Simulation summary

## GaF3(01-12) at its fivefold site, ligand transfer F* + Al(C2H5)3 → C2H5* + AlF(C2H5)2, which hands C2H5 to a top Ga atom (originally bonded to 5 F), 2.01 nm² cell
HSE06-D3(BJ)//r2SCAN+rVV10 results
remark: not checked against measurements
energy of the most strongly bound state found (relative to the separated reactants): -3.27 eV
reaction energy (from the most strongly bound state found to the separated products): 2.65 eV

## fluorinated wurtzite ZnO(10-10), with 11.9 F per nm², ligand transfer F* + HI → I* + HF, which hands I to a top Zn atom (originally bonded to 4 F and 1 O), 1.34 nm² cell
rev-vdW-DF2//r2SCAN+rVV10 results
remark: not checked against measurements; the surface is metastable, as it has a lower form
energy of the most strongly bound state found (relative to the separated reactants): -1.30 eV
reaction energy (from the most strongly bound state found to the separated products): 0.46 eV

## LiF(100), ligand transfer F* + BBr3 → Br* + BFBr2, which hands Br to a top Li atom (originally bonded to 5 F), 1.18 nm² cell
rev-vdW-DF2//r2SCAN+rVV10 results
remark: not checked against measurements
energy of the most strongly bound state found (relative to the separated reactants): -0.89 eV
reaction energy (from the most strongly bound state found to the separated products): 0.66 eV

## ScF3(100) at its fivefold site, ligand transfer F* + AlCl2(CH3) → Cl* + AlFCl(CH3), which hands Cl to a top Sc atom (originally bonded to 5 F), 1.62 nm^2 surface supercell
r2SCAN+rVV10 results
remark: not checked against measurements
energy of the most strongly bound state found (relative to the separated reactants): -3.49 eV
reaction energy (from the most strongly bound state found to the separated products): 3.29 eV